4H-SiC, aluminum atom occupying a silicon lattice site complexed with a native carbon interstitial (Al_Si–C_i), 4H polytype, charge +3, Cs symmetry, local vibrational mode: the 5th highest of 7 found about its light atoms, in a phonon gap by DFT-r2SCAN (remark: its lab check passed, but had no case like this; further local modes may be missing) → harmonic vibrational frequency shift on substituting ¹³C for the defect's ¹²C -2.9 cm-1, Δν_harm (¹²C→¹³C, one C at 2.12 Å from defect Al) -6.7 cm-1
GaN, boron atom occupying a gallium lattice site complexed with a phosphorus atom occupying a nitrogen lattice site (B_Ga–P_N), charge 0, Cs symmetry, local vibrational mode: the 4th highest of 7, mostly of atoms other than the defect's B, in a phonon gap by DFT-r2SCAN (remark: its lab check passed, but had no case like this) → harmonic vibrational frequency shift on substituting ¹⁰B for the defect's ¹¹B 2.7 cm-1
sinoite (Si2N2O), boron atom occupying a silicon lattice site complexed with nitrogen on the oxygen site (B_Si–N_O), charge +2, C1 symmetry, local vibrational mode: the highest of 2, shared by the defect's B and N by DFT-r2SCAN (remark: its lab check passed, but had no case like this; the ground state's spin is unsure) → harmonic ¹⁴N → ¹⁵N isotope shift for the defect N atom -4.9 cm-1, harmonic vibrational frequency shift on substituting ¹⁰B for the defect's ¹¹B 39.9 cm-1, isotopic shift in harmonic frequency on replacing ¹⁴N with ¹⁵N at a site 1.38 Å from the defect's B -10.7 cm-1
theta-Al2O3, silicon atom occupying an aluminum lattice site complexed with the hydrogen interstitial (Si_Al–H_i), charge 0, C1 symmetry, local vibrational mode: the 2nd highest of 3 by DFT-r2SCAN → H→D isotope shift of the defect's harmonic vibrational frequency -491.1 cm-1, ν(H)/ν(D) (harmonic, H → D at the defect) 1.390
MgO (Fm-3m), N on O's site next to Sc on Mg's site, charge 0, C4v symmetry, local vibrational mode: the only one, mainly a stretch of Sc-N by DFT-r2SCAN (remark: its lab check passed, but had no case like this) → harmonic ¹⁴N → ¹⁵N isotope shift for the defect N atom -16.7 cm-1
InP, cadmium atom occupying an indium lattice site complexed with a silicon atom occupying an indium lattice site (Cd_In–Si_In), charge 0, Cs symmetry, local vibrational mode: the 2nd highest of 8 found about its light atoms by DFT-r2SCAN (remark: further local modes may be missing) → Δω_harm (²⁸Si→³⁰Si at defect Si) -7.9 cm-1